Simulation summary

Crystal  Symmetry  Method  ⟨V_Bader⟩(Ba) [Å³]  ⟨V_Bader⟩(Pt) [Å³]  ⟨V_Bader⟩(Ag) [Å³]
Ba6Pt2Ag  R3, no. 146  r²SCAN  45.2  49.1  52.4